Simulation summary

GaN, (P_N–Sc_Ga) defect complex, net spin 1 μB at charge +1 and 0 μB at charge 0 by DD-r2SCAN + one-dimensional multiphonon theory with HSE06 coupling (remark: the pair isn't bound at some charges; from an extrapolated curve; such values missed their lab check badly, and real capture can be far faster) => hole-capture cross section of the 0 charge state at room temperature, direct multiphonon process 2.9e-16 cm²
clean AlN(10-10) surface, ordered monolayer of the sulfonic acid C10H5F17O3S (R-SO3H → RSO3* + H*, R = 1H,1H,2H,2H-perfluorodecyl, H* on a surface anion), 2.16 molecules per nm², 1 per cell by optB88-vdW on rev-vdW-DF2 geometries (remark: not checked against measurements) => grafting energy per molecule from the vapour onto the ungrafted surface (favourable when negative) -6.16 eV